- Al(Me-amd)(C2H5) adsorbed on Al/Co-terminated CoAl(110), Me-amd: N,N'-dimethylacetamidinate: rev-vdW-DF2 shortest bond from adsorbate Al to surface Co 2.34 Å, shortest bond from adsorbate Al to surface Al 2.95 Å, shortest bond from adsorbate N to surface Co 2.18 Å, longest Al-C bond length within the adsorbate 2.44 Å, longest C-C bond length within the adsorbate 1.53 Å, longest Al-N bond length within the adsorbate 2.03 Å